bare TiN(100), reaction [C2H5S]* + Ru(tmm)(CO)3 → [C2H5S]Ru(tmm)(CO)2* + CO (Ru(tmm)(CO)3 = tricarbonyl(trimethylenemethane)ruthenium) at a full inhibitor layer of diethyl disulfide (bound by Et2S2 → 2 C2H5S*; 2.8 per nm²), 1.78 nm² cell, gas at 10 Pa / transition-state theory on r2SCAN+rVV10 (remark: not checked against measurements; a higher saddle may lie on the way; from a constrained structure, not a true saddle; with estimated vibrations) / log10 of the probability of reaction per gas-surface collision at 250 °C -26.0